Calculated properties

orthorhombic Cu3GeO4 (space group Cmcm, No. 63)
functional: r2SCAN+rVV10
heat of formation: -0.97 eV/atom

orthorhombic V3TcB4 (space group Pmm2, No. 25)
functional: r²SCAN
heat of formation: -0.80 eV/atom

half-Heusler TiRhSn
functional: r²SCAN
heat of formation: -0.63 eV/atom

tetragonal CuCd2AlS4 (space group I-42m, No. 121)
functional: HSE
heat of formation: -0.86 eV/atom

orthorhombic Zn3WN4 (space group Pmn21, No. 31)
functional: r2SCAN+rVV10
heat of formation: -0.45 eV/atom

MgHgZn2Se4 (space group I-42m)
functional: HSEsol
heat of formation: -0.85 eV/atom

orthorhombic calcium stannate
functional: HSE
heat of formation: -2.30 eV/atom

triclinic Ti4V7MoO28 (space group P1, No. 1)
functional: HSEsol
heat of formation: -2.64 eV/atom

triclinic Cs24Cr7O24(AsO4) (space group P1, No. 1)
functional: HSE
heat of formation: -1.68 eV/atom

orthorhombic HfSn2O6 (space group Pbcn, No. 60)
functional: r²SCAN
heat of formation: -2.49 eV/atom

tetragonal magnesium bismuthate (space group P42/mnm, No. 136)
functional: r2SCAN+rVV10
heat of formation: -1.45 eV/atom

triclinic CaGdTh(PO4)3 (space group P1, No. 1)
functional: r²SCAN
heat of formation: -3.22 eV/atom

tetragonal V7Cr (space group I4/mmm, No. 139)
functional: r²SCAN
heat of formation: 0.02 eV/atom

tetragonal Mo54N (space group P-4m2, No. 115), no spin
functional: r²SCAN
heat of formation: 0.03 eV/atom

rhombohedral PbSc2I2 (space group R-3m, No. 166)
functional: r2SCAN+rVV10
heat of formation: -1.04 eV/atom

triclinic Bi7CuV8O32 (space group P1, No. 1), no spin
functional: r²SCAN
heat of formation: -2.03 eV/atom